orthorhombic In4NAs3 (Pmm2, orthorhombic), -2% (010) biaxial strain / DFT-LDA / longest distance from As to its first shell of neighbours: 2.652 Å / strain normal to the (010) plane: 1.584 %